{"compound": "MnIrZn2", "space_group": "I4/mmm", "method": "DFT (r2SCAN)", "quadrupole coupling size (Ir) [MHz]": 52.3, "highest NQR line (Ir) [MHz]": 26.1}
{"compound": "Sc6AuBi2", "space_group": "P-62m", "method": "DFT (r2SCAN)", "quadrupole coupling size (Bi) [MHz]": 7.31, "highest NQR line (Bi) [MHz]": 1.22}